Calculated properties

polar orthorhombic (Pca21) Hf0.5Zr0.5O2 with Ge on 3.12% of the cation sites, stress-free, one quasi-random Zr16Hf15GeO64 cell, single domain, axis 1 the long one and 3 along the polarization as counted from fluorite; r2SCAN (remark: not checked against measurements); second-order elastic constant C11: 336 GPa; second-order elastic constant C22: 393 GPa; second-order elastic constant C33: 393 GPa; second-order elastic constant C23: 130 GPa; second-order elastic constant C13: 98 GPa; second-order elastic constant C12: 127 GPa
bare W(110) slab, reaction Mo(NMe2)4 → Mo(NMe2)3* + NMe2* (Mo(NMe2)4 = tetrakis(dimethylamido)molybdenum), 1.13 nm² supercell, gas pressure 10 Pa; transition-state theory on r2SCAN+rVV10 (remark: this method missed its lab check on sticking probabilities; a higher saddle may lie on the way; a lower, reacted state exists; other bonds change too; the adsorbed molecule has a nearly broken bond); activation energy of the reaction from the adsorbed state, from the local Arrhenius slope at 250 °C: 0.05 eV; log10(A / s⁻¹) for the reaction from the adsorbed state at 250 °C: 13.0; decadic logarithm of the rate coefficient in s⁻¹ for reaction out of the adsorbed state at 250 °C: 12.5
the second intermediate in the aqueous oxidation of the Ge-H bond of GeF3-H by H2O2, 3 further explicit waters, etchant at 1 mol/L, multistep oxidation; at this point: adduct; ωB97M-V/SMD//B3LYP-D4; Wiberg bond index of the Ge–H bond to the leaving group: 0.85; IAO partial charge of the central Ge: 1.53 e; net atomic charge of the leaving H from IAO population analysis: -0.14 e
OH-covered monoclinic HfO2(-111) (2.3 terminal OH nm⁻², 2.3 bridging OH nm⁻², 2.3 H2O nm⁻²), band of the Hf-O stretch of OH bonded to Hf (3 modes per cell), in-plane cell area of 1.3 nm²; PBEsol (remark: not checked against measurements; less sure, as it couples to atoms that were held; rough, from few k-points); I_IR per cell (in-plane, x + y): 23 km/mol
*Ir(CH2CHCH) → *Ir + *CH2CHCH on Ir(111); harmonic transition-state theory on optB88-vdW//rev-vdW-DF2 (remark: the same calculation in rev-vdW-DF2 missed its lab check on barriers; the saddle has no imaginary mode on a rigid slab); 200 °C forward rate constant, log10(k/s⁻¹): 3.0; 300 °C forward rate constant, log10(k/s⁻¹): 4.6; 400 °C forward rate constant, log10(k/s⁻¹): 5.7; common logarithm of the rate constant of the back reaction in s⁻¹ per site, at 300 °C and unit coverages: 6.7
homogeneous gas-phase silylation step SiBr4 + Si2H6 → SiH3SiBr3 + SiH3Br; CCSD(T)//ωB97X-D3(BJ) (remark: not checked against measurements; its basis overbinds saddles with such heavy atoms, so the barrier is probably too low); activation enthalpy ΔH‡ at 298 K for the singlet pathway from isolated reactants: 267.2 kJ/mol
tetragonal MgF2, C at the F position (C(F)); DD-RSH-CAM (remark: this charge state isn't settled); nearest-neighbour distance d_NN of C (neighbour: Mg), charge -3: 2.08 Å; carbon displacement from the lattice site in the -3 charge state: 1.23 Å
cobalt silicide (CoSi2) (No. 225), B at the Co position (B(Co)); RPBE + defect scattering theory (remark: not checked against measurements); specific residual resistivity (dilute limit): 8.73 μΩ cm per at.%
indium gallium zinc oxide (InGaZnO4) (No. 10), N–Li complex (N(O)–Li(Zn)), Ga and Zn ordered in rows, charge +1, spin 1/2, on the O site with 2 Ga and 2 Zn at a mean 2.03 Å, about C1 symmetry, nucleus: In with 6 O at 2.09 to 2.28 Å, 3.02 Å from the atom with the most spin; HSE06 (remark: this charge is never the stable one; the isotropic part lacks core polarization); principal ¹¹⁵In hyperfine coupling constant of smallest magnitude: -31.2 MHz; principal ¹¹⁵In hyperfine coupling constant of intermediate magnitude: -33.5 MHz; largest-magnitude principal component of the indium-115 hyperfine interaction: -33.8 MHz
a free-standing (-111) film of 6 cation layers cut from monoclinic (P21/c) ZrO2, bare; r2SCAN+rVV10 (remark: not checked against measurements); effective coordination number in cation layer 1 from the surface, averaged over both faces: 5.8; effective coordination number in cation layer 2 from the surface, averaged over both faces: 6.8; effective coordination number in cation layer 3 from the surface, averaged over both faces: 6.7
reaction Al(N(CH3)2)2(acac)* → Al(N(CH3)2)2* + acac* on Al-terminated θ-CuAl2(001), acac: acetylacetonate; harmonic transition-state theory on optB88-vdW//rev-vdW-DF2 (remark: the same calculation in rev-vdW-DF2 missed its lab check on barriers; the surface itself rearranges; DFT didn't follow the whole path); 200 °C forward rate constant, log10(k/s⁻¹): -0.2; 300 °C forward rate constant, log10(k/s⁻¹): 2.0; 400 °C forward rate constant, log10(k/s⁻¹): 3.6; common logarithm of the rate constant of the back reaction in s⁻¹ per site, at 300 °C and unit coverages: 1.7; log10 of the reactive sticking coefficient at 300 °C: 0.0
the reaction Ru(tmm)(CO)3* → Ru(tmm)(CO)2* + CO* on Ru(0001) precovered with 7.5 H per nm², 1.59 nm² cell, tmm: trimethylenemethane; optB88-vdW//rev-vdW-DF2 (remark: the same calculation in rev-vdW-DF2 missed its lab check on clean surfaces' barriers; no saddle, as the path falls straight to the products); highest energy on the proposed pathway, relative to the vapor-phase reactant: -2.90 eV